Computed values

crystal & symmetry & theory & remark & magnetic moment per atom [μB per atom] & experiment \\
\hline
HfTa$_2$Ni$_2$Si$_3$ & Cmcm & DFT (PBE) & - & 0.00 & - \\
hydroxylborite (Mg$_3$(BO$_3$)(OH)$_3$) & - & r2SCAN meta-GGA & - & 0.00 & - \\
HfGe2O6 & P42/mnm & r2SCAN meta-GGA & - & 0.00 & - \\
K2NaYF6 & Fm-3m & DFT (PBE) & - & 0.00 & - \\
TlBe2(BO3)F2 & R32 & r²SCAN+rVV10 & - & 0.00 & - \\
Ca$_2$CrO$_3$ & Immm & r²SCAN+U & - & 0.00 & - \\
EuMnB4 & Cmmm & r2SCAN meta-GGA & the magnetic order is undecided & 0.00 & - \\
LuFeO$_3$ & Pnma & r²SCAN+rVV10 & - & 0.00 & saturation moment per atom 0.0108 μB (orthoferrite, in a saturating field, weak ferromagnetic moment of canted antiferromagnet) \\